Computed values

Mo2PtCo5 (space group Amm2, orthorhombic) / r2SCAN / formation energy: 0.03 eV per atom
α-PbO2-type SnO2 (space group Pbcn, orthorhombic) / HSE06 / onset of strong absorption (10 per μm): 4.924 eV / reflectance at 589 nm: 10.39 % / refractive index at 589 nm: 1.951 / extinction coefficient at 589 nm: 0.000 / refractive index at 193 nm: 2.170 / extinction coefficient at 193 nm: 0.362; vs observed: SnO2 (P42/mnm): refractive index = 2 (at 589 nm)
MnNi5Cu6 (space group Immm, orthorhombic), P = 6 GPa / r2SCAN / density of states within about 0.4 eV of the Fermi level: 0.824 states/eV per atom / spin polarisation near the Fermi level: -41.71 % / largest spin moment on one atom: 3.789 μB
Zr2AlC MAX phase / WC (remark: doubtful: it includes the strain energy of another functional's geometry) / formation energy: -0.74 eV per atom
CoNiSi2 (space group P21, monoclinic), biaxially strained by +3.6% in the (010) plane / r2SCAN (remark: doubtful) / energy relative to the unstrained cell: 29.75 meV/atom
Ga6AlNSb6 (space group Imm2, orthorhombic) / PBEsol / density of states within about 0.4 eV of the Fermi level: 0.113 states/eV per atom
C7H8Se (space group P21, monoclinic) / r2SCAN+D3(BJ) / computed band gap: 3.35 eV
CaAg2SnSe4 (space group I-42m, tetragonal), lattice parameters set to CaAg2SnS4 values / GW (G0W0 from r2SCAN) / computed smallest direct gap: 1.864 eV
W2MoSe6 (space group P-6m2), at 0.5 GPa / rev-vdW-DF2 / hole mass (harmonic mean over directions): 0.977 m_e
Pb2UP2O10 (space group C2/m, monoclinic) / r2SCAN / mean distance from the Pb site to its 12 nearest neighbours: 2.956 Å
Hg4SnS4Te (space group R3m, rhombohedral) / PBEsol (remark: doubtful) / density of states within about 0.2 eV of the Fermi level: 0.256 states/eV per atom
Ba2DyBiO6 (space group Fm-3m, cubic), P = 4 GPa / rMS-RPBEl / magnetic moment: 0.50 μB per atom
Ir6SnGe (space group P4/nbm, tetragonal) / r2SCAN / formation energy: -0.01 eV per atom
Ga5N2P2As (space group Imm2, orthorhombic), +2% strain along the [010] axis, no transverse cell relaxation / PBEsol / electron effective mass: 0.06 electron masses
Hf5Mn4Cu (space group P4/mmm, tetragonal), -1.2% [110] uniaxial strain / r2SCAN / magnetic moment: 0.22 μB per atom
Au3Bi3Te5Se (space group Cm, monoclinic) / HSE06 (remark: doubtful: the cells may differ in a second way, such as a distortion that only some of them made, so their differences needn't come from the stated change) / volume: 30.9 Å³ per atom
Sc2Pd4ZnIn (space group R-3m, rhombohedral), biaxially strained by +0.75% in the (11-20) plane / r2SCAN / density of states within about 0.2 eV of the Fermi level: 0.510 states/eV per atom / energy relative to the unstrained cell: 1.115 meV/atom / mean in-plane stress, positive in tension: 1.451 GPa
Mn4CrSi3 (space group I4/mcm, tetragonal) / SevenNet-0 (machine-learned potential) / bulk modulus: 157 GPa
MgInSnP (space group P4mm, tetragonal) / r2SCAN / density of states within about 0.2 eV of the Fermi level: 0.320 states/eV per atom / mean Fermi velocity: 6.622 10⁵ m/s
NbMn4Co (space group F-43m) / PET-OMat-S (machine-learned potential) (remark: without LO-TO splitting) / highest zone-center phonon: 320 cm⁻¹
Sc4CuO7 (space group C2/m) / MACE-MPA-0 (machine-learned potential) / volume: 11.3 Å³ per atom
ZnTiN2 (space group P3m1, trigonal) / r2SCAN+rVV10 (remark: doubtful: it includes the strain energy of another functional's geometry) / formation energy: -1.12 eV per atom
GeIn2S4 (space group C2/m) / r2SCAN / computed band gap: 0.77 eV
Ni6ZnPb (space group P-6m2) / PBEsol / magnetic moment: 0.12 μB per atom